Computed values

V_Cu[0] (8-fold site) in Cu6LaSi2 (space group P4/mmm) (36-atom simulation cell) was studied in r2SCAN+SOC, where its density of states within about 0.4 eV of the Fermi level equals 0.346 states/eV per atom. Within OFR2, Au substituting for Pd (site 1 of 4) in LaHf2Pd9 (space group P4/mmm) (1 in 18) is found to have a density of states within about 0.4 eV of the Fermi level of 0.113 states/eV per atom. HfPd12In3 (space group P4/mmm) was studied in MS1, where its density of states within about 0.4 eV of the Fermi level equals 0.655 states/eV per atom. Within HSE12s, Zn_Pt (site 1 of 3) in Ba2Ga3Pt4Sb (space group C222) (sublattice concentration 1/12) is found to have a density of states within about 0.4 eV of the Fermi level of 0.334 states/eV per atom. Within mBEEF, Zr4C2SbS (space group P-6m2) is found to have a density of states within about 0.4 eV of the Fermi level of 0.370 states/eV per atom. Within HSE06, Hg_In (10-fold site) in BaIn9Rh2 (space group P6/mmm) (sublattice concentration 1/18) is found to have a density of states within about 0.4 eV of the Fermi level of 0.207 states/eV per atom. Within r2SCAN+SOC, Cd_Mg in LaMgY (space group I4mm) (sublattice concentration 1/9) is found to have a density of states within about 0.4 eV of the Fermi level of 1.166 states/eV per atom. Within PBEsol, V_Ni[0] (next to 2 Au and 6 Sn) in Au2CuNi3Sn6 (space group P-3m1) (36-atom simulation cell) is found to have a density of states within about 0.4 eV of the Fermi level of 0.433 states/eV per atom. Within r²SCAN, V_Rh[0] (next to 3 Ge and 8 Zn) in GeRh2SiZn4 (space group P-6m2) (32-atom simulation cell) is found to have a density of states within about 0.4 eV of the Fermi level of 0.210 states/eV per atom. V_Pd[0] in InPd3 (space group P63/mmc) (24-atom simulation cell) was studied in r²SCAN, where its density of states within about 0.4 eV of the Fermi level equals 0.627 states/eV per atom. Within PBEsol, He_i[0] in Ag3Ba5 (space group Fmmm) (32-atom simulation cell) is found to have a density of states within about 0.4 eV of the Fermi level of 0.974 states/eV per atom. Within PBEsol, CuO6PoRa2 (space group Fm-3m) is found to have a density of states within about 0.4 eV of the Fermi level of 0.330 states/eV per atom.